- cadmium germanium nitride in I-42d, tetragonal: an optimally tuned hybrid with spin-orbit coupling theoretical band gap 2.08 eV
- BeB4 in Cmc21: DFT (PBE) theoretical band gap 0.00 eV